Computed values

gas-phase reaction MnCp(CO)2(thf) → MnCp(CO)(thf) + CO, thf: tetrahydrofuran by a collision-limit estimate on CCSD(T)//PBE0-D3(BJ) (remark: not checked against measurements; a ground state's spin is unsure; the program warned about an electronic state) => log10 k∞ (s⁻¹), upper bound, 200 °C 0.3, log10 k∞ (s⁻¹), upper bound, 300 °C 3.8, log10 k∞ (s⁻¹), upper bound, 400 °C 6.3
C vacancy near the interface of SiO2 on 4H-SiC(1-100), 5.6 Å into the 4H-SiC from interface 1, at a site bonded to 4 Si, Fermi level at the VBM of 4H-SiC, against graphite by r²SCAN (remark: one site in one model; not converged with the cell's size; an unsure charge correction; not checked against measurements) => defect formation energy in charge state -2 8.51 eV, defect formation energy in charge state -3 10.55 eV, defect formation energy in charge state -4 12.82 eV
Hf₀.₅Zr₀.₅O₂ in the polar orthorhombic Pca2_1 structure with Gd replacing 6.25% and Ce replacing 3.12% of the cations, charge-balanced by vacancies on 1.56% of the O sites, fully relaxed at zero stress, one Zr₁₅Hf₁₄Gd₂CeO₆₃ special quasirandom structure, uniform switching path that exchanges the polar and spacer layers by r²SCAN+rVV10 => average relative displacement of anions and cations on polarization reversal 0.509 Å, effective charge per anion over the polarization reversal path -1.95 e
nickel monosilicide (Pnma, #62), MnP-type phase, cell edges b < a < c, stretched along [100] with zero transverse and shear stresses by r²SCAN => ε_trans (⊥ load, ⊥ [010]) at ε_axial = +1% 0.2 %, ε_trans (⊥ load, ⊥ [010]) at ε_axial = +2.5% 0.5 %, ε_trans (⊥ load, ⊥ [010]) at ε_axial = +3.1% 0.5 %, ε_trans (⊥ load, ⊥ [010]) at ε_axial = +3.8% 0.6 %, ε_trans (⊥ load, ⊥ [010]) at ε_axial = +4.1% 0.8 %
copper dialuminide (I4/mcm, #140), one B atom captured by the Cu monovacancy, B adjacent to 2 Cu and 8 Al by r²SCAN (remark: not checked against measurements) => ZPE-uncorrected E_bind(B_i–vacancy) with attraction taken as positive 0.65 eV, Eb of interstitial B to the vacancy (with ZPE, Eb > 0 for attraction) 0.70 eV
[Ce(C₂O₄)(OH)(H₂O)₄] dissolved in water, capped trigonal prismatic, doublet, ligand bound by 2 carboxyl O; ligand, in any protonation state: oxalate by ωB97M-V/SMD//B3LYP-D4 with 12 explicit outer waters => total outer-water charge (IAO) 0.03 e
gas-phase dissociative ionization e⁻ + NEt3 → CH3CHN(CH2CH3)2⁺ + H + 2 e⁻, parent molecule: triethylamine by ωB97M-V//ωB97X-D3(BJ) => 0 K thermochemical limit for the reaction 8.66 eV
solid Lu(C2H12B2N)3(thf) (C2H12B2N has SMILES [BH3-][N+]([BH3-])(C)C), molecular crystal, space group P21/c, 4 formula units per primitive cell by rev-vdW-DF2 (remark: this method missed its lab check on differences between like compounds; this functional's sublimation energies depend on the pseudopotentials) => E_sub (no ZPE or thermal corrections) 159.4 kJ/mol, sublimation enthalpy at 298 K, estimated as the static lattice energy magnitude minus 2RT 154.5 kJ/mol, E(unrelaxed isolated molecule) − E(crystal per molecule) 165.8 kJ/mol, negative of the intramolecular strain energy in the crystal -6.3 kJ/mol
SiCl₄ adsorbed on α-cristobalite SiO₂(101) with 4.9 Si-H per nm², molecular adsorbate, areal density 0.61 nm⁻² by ωB97M-V//r²SCAN+rVV10 (remark: not checked against measurements) => adsorption energy E_ads (negative = exothermic) -0.37 eV
gaseous Nb(OEt)2, name: diethoxoniobium by binary-encounter-Bethe (BEB) theory on Hartree-Fock orbitals with an ωB97M-V threshold (remark: not checked against measurements; Hartree-Fock's electronic state may differ from DFT's) => electron-impact total ionization cross section (TICS) at 50 eV 17.6 Å², electron-impact total ionization cross section (TICS) at 70 eV 18.8 Å², electron-impact total ionization cross section (TICS) at 100 eV 18.5 Å², electron-impact total ionization cross section (TICS) at 200 eV 15.0 Å², electron-impact total ionization cross section (TICS) at 500 eV 8.92 Å², electron-impact total ionization cross section (TICS) at 1000 eV 5.44 Å²
Nb (Im-3m), step along [1-11] on the (110) surface, unreconstructed, one layer high, from the vicinal (6 5 -1) surface with terraces 14.8 Å wide by r²SCAN+rVV10 on rescaled PBEsol geometries (remark: such dipoles came out smaller than the few measured ones) => step dipole per period along the edge (positive values lower the work function) 0.324 D
layered hexagonal (held flat) AlN with Mg on 25% of the cation sites and Hf on 25% of the cation sites, stress-free, one quasi-random Al24Mg12Hf12N48 cell by LDA (remark: not checked against measurements) => energy referenced to the wurtzite polymorph -2.5 meV per formula unit
amorphous In-Ga-Zn oxide (In:Ga:Zn = 2:1:1), O atom (bonded to 3 In and 1 Zn; 2.64 Å from the defect) at interstitial H (charge -1; as H on metal; nearest metals In at 1.8 Å, Ga at 2.4 Å, In at 2.6 Å, In at 3.2 Å and Zn at 3.4 Å) by LAK on r²SCAN geometries (remark: such values missed their lab check; a learned potential made the glass; usually not the lowest form at this charge; includes a lasting rearrangement of the glass) => ¹⁷O quadrupolar coupling constant C_Q -2.13 MHz
aluminum antimonide, silicon substituting for antimony (Si_Sb), charge -1, defect conc. 1E20 cm-3, w/o free-carrier scattering by PBEsol (partly with r²SCAN force constants) + T-matrix and Boltzmann transport (remark: the same calculation in r2SCAN missed its lab check on dopants that give free carriers; the defect's scattering is probably a little low) => lattice thermal conductivity κL at 200 K 38.7 W/m·K, lattice thermal conductivity κL at 400 K 20.2 W/m·K, lattice thermal conductivity κL at 600 K 13.3 W/m·K
a-InGaZnO₄ (cooling rate 270 K/ps), O atom (bonded to 1 In, 1 Ga and 2 Zn; 3.57 Å from the defect) at an O vacancy (charge +2; the missing O was bonded to 1 In, 1 Ga and 2 Zn; nearest metals Zn at 1.6 Å, In at 2.3 Å, Zn at 2.3 Å, Ga at 2.7 Å and In at 3.4 Å) by HSE06 on r²SCAN geometries (remark: such values missed their lab check; a learned potential made the glass) => ¹⁷O quadrupolar coupling constant C_Q 3.69 MHz
zircon-type hafnium silicate, tin substituting for hafnium (Sn_Hf), lowest-energy configuration for each charge state by HSEsol (remark: not checked against measurements) => (0/2-) thermodynamic transition level above the valence band edge 5.29 eV, ∂(ε(0/-2) − E_VBM)/∂P 60 meV/GPa, pressure coefficient of the depth of the (0/-2) charge transition level below the conduction band edge -38 meV/GPa
Al(CH₃CH(CH₂)CH₃)3F adsorbed on a (110)-oriented, aluminum-terminated Al₃Ta substrate by rev-vdW-DF2 => shortest interfacial C–Al bond, adsorbate C to surface Al 2.55 Å, shortest interfacial F–Al bond, adsorbate F to surface Al 1.83 Å, longest Al-C bond length in the adsorbate 2.05 Å, longest C-C bond length in the adsorbate 1.54 Å, aluminum–fluorine bond length in the adsorbate 1.88 Å
α-Al2O3 (R-3c), vacancy of Al next to a vacancy of O, charge -1 by r²SCAN => O Bader charge (mean of 2 atoms, 2.3 Å from defect centre) -1.65 e, Al Bader charge (one atom, 2.3 Å from the defect center) 2.49 e, O Bader charge (mean of 2 atoms, 2.4 Å from defect centre) -1.64 e, O Bader charge (one atom, 2.6 Å from the defect center) -1.68 e, Al Bader charge (one atom, 2.7 Å from the defect center) 2.48 e, Al Bader charge (one atom, 2.8 Å from the defect center) 2.48 e
a-InZnO (In:Zn = 1:3), O atom (bonded to 1 In and 3 Zn; 2.98 Å from the defect) at an O vacancy (charge 0; the missing O was bonded to 1 In and 3 Zn; nearest metals Zn at 1.7 Å, Zn at 1.9 Å, In at 2.2 Å, Zn at 2.4 Å and Zn at 3.1 Å) by LAK on r²SCAN geometries (remark: such values missed their lab check; a learned potential made the glass; it may ionize in a larger cell; the sign means little, as η is near 1) => ¹⁷O quadrupolar coupling constant C_Q -1.41 MHz
Be-Ge co-doped wurtzite AlN with 12.5% Be and 12.5% Ge on the cation sites, relaxed lattice parameters and positions (zero stress), one Al₃₆Be₆Ge₆N₄₈ SQS, no configurational averaging by r²SCAN+rVV10 => ε11^S (static, ⊥ c) 8.53, static dielectric tensor component ε33 at fixed strain 9.94
otherwise H-passivated Si(001)-2×1 surface with rebonded SB steps, reaction Si2H6(g) → SiH3* + SiH3* (dissociative adsorption) at two neighbouring rebonded atoms at a step's foot (bare Si and bare Si), periodic surface cell, 4.73 nm² by transition-state theory on RPBE//r²SCAN+rVV10 (remark: r2SCAN+rVV10 missed its lab check on barriers) => log10 of the gas-surface reaction rate in s⁻¹ per free site at a reactant gas pressure of 1 Torr and 400 °C -2.0, log10 of the gas-surface reaction rate in s⁻¹ per free site at a reactant gas pressure of 1 Torr and 600 °C -0.9, log10 of the gas-surface reaction rate in s⁻¹ per free site at a reactant gas pressure of 1 Torr and 800 °C -0.3, log10 of the gas-surface reaction rate in s⁻¹ per free site at a reactant gas pressure of 1 Torr and 1000 °C 0.2
the reaction cyclo[CCH(O)CH2CH2CCHCH2CH]* → CCHCH2CHCCH2CH2CHO* on Ir(111) by harmonic transition-state theory on r²SCAN+rVV10//rev-vdW-DF2 (remark: the same calculation in rev-vdW-DF2 missed its lab check on barriers) => base-10 logarithm of the forward reaction rate constant in s⁻¹ at 200 °C 4.8, base-10 logarithm of the forward reaction rate constant in s⁻¹ at 300 °C 6.4, base-10 logarithm of the forward reaction rate constant in s⁻¹ at 400 °C 7.5, log₁₀ of the backward rate constant kb (s⁻¹) at 300 °C 3.8
OH on Cl/Rh(111) at an Cl precoverage of 7.0 atoms/nm², cell cross-section 1.01 nm^2 by rev-vdW-DF2 => net Bader charge of the adsorbate -0.38 e, change in work function due to adsorption 0.20 eV, harmonic ν_max of the adsorbate 3150 cm⁻¹
gaseous La(iPrCp)2, name: bis(isopropylcyclopentadienyl)lanthanum by ωB97M-V//ωB97X-D3(BJ) (remark: not checked against measurements) => ionisation energy (vertical) 4.33 eV, adiabatic IP (cation undergoes rearrangement) 4.03 eV
cleavage of the Si–C bond in Si(OH)₃-CH₂SiH₃ (model cluster for SiC or SiCO) by aqueous F⁻, no further explicit waters, etchant at 1 mol/L, associative path by ωB97M-V/SMD//B3LYP-D4 (remark: this method missed its lab check; B3LYP-D4 and ωB97M-V disagree, so the saddle may be misplaced; with so few waters the separated reactants lie too high, so the etchant seems too reactive) => gas-phase electronic contribution to ΔG‡ at 25 °C -13.9 kJ/mol, implicit solvation contribution to the free energy barrier at 25 °C 96.5 kJ/mol, ZPE contribution to ΔG‡ at 25 °C -1.2 kJ/mol, thermal contribution to the activation enthalpy (excluding zero-point energy) at 25 °C -2.2 kJ/mol, −TΔS‡ at 25 °C 6.3 kJ/mol
CH₃C(O)CHC(CH₂)O on the Si-terminated IrSi(011) surface (axes b < a < c) by rev-vdW-DF2 => net Bader charge of the adsorbate -2.16 e, ΔΦ_ads at an area of 1.57 nm² per adsorbate -0.09 eV, harmonic ν_max of the adsorbate 3053 cm⁻¹
hydrogenated amorphous silicon carbide (SiC:H) with 42% H (modelled as Si40C44H60), reaction Si-Si + NH3 → Si-NH2 + H-Si of one molecule with one Si-Si bond, at one 2.39 Å bond picked for a low transition state, with the attacked Si bonded to 2 C and 2 Si, and the leaving Si to 1 H, 2 C and 1 Si at angles of 98°, 116° and 116° to the bond by r²SCAN on r²SCAN+rVV10 geometries (remark: not checked against measurements; the glass is a bond-switching model) => relative energy ΔE of the reactant complex (free gas + empty glass = 0) 0.22 eV
aqueous reaction Si(OH)₂NH(SiH₂NH) (ring cluster model of silicon nitride) + OH⁻ with Si–N cleavage at Si(OH)₂-NH, 3 extra explicit H2O, [etchant] = 1 M, direct, adduct-free alternative to the lowest pathway found by r²SCAN-D4/SMD//B3LYP-D4 (remark: this method missed its lab check; ωB97M-V's Si-N barriers are far below those from measured etch rates) => Gibbs free energy barrier at 25 °C (largest rise from the reactants or any preceding minimum) 44.5 kJ/mol
gas-phase dissociative ionization e⁻ + ZrCpCl2 → ZrCpCl + Cl⁺ + 2 e⁻ by PBE0-D3(BJ)//ωB97X-D3(BJ) (remark: not checked against measurements) => 0 K thermochemical limit for the reaction 18.03 eV
H₂(a) → 2 H(a) over Ru(0001) predosed with O to 11.8 atoms/nm², cell cross-section 1.02 nm^2 by r²SCAN+rVV10//rev-vdW-DF2 (remark: the same calculation in rev-vdW-DF2 missed its lab check on clean surfaces' barriers; a stray imaginary mode, so a lower structure may lie near) => transition-state energy relative to the adsorbed reactant 0.09 eV
the gas-phase dissociative ionization e⁻ + WH2Cl → WH2⁺ (rearranged) + Cl + 2 e⁻ by B2GP-PLYP-D3(BJ)//ωB97X-D3(BJ) (remark: not checked against measurements) => 0 K thermochemical limit for the reaction 12.79 eV
amorphous Si3N4 with 4.3 NH2 and 4.3 NH per nm², carrying the product of N-H* + MoO2Br2 → N-MoO2Br* + HBr, reaction MoO2Br* + H2 → MoHOBr(OH)*, 1.16 nm² cell by optB88-vdW//r²SCAN+rVV10 (remark: not checked against measurements; a lower path may exist; its edge-sharing tetrahedra may be unusually reactive; one patch of a glass that a learned potential made; the precursor's own reaction is doubtful; the slab has a lower form) => surface reaction barrier starting from the adsorbed state 2.03 eV, transition-state level, with the zero of energy at the separated reactants 1.90 eV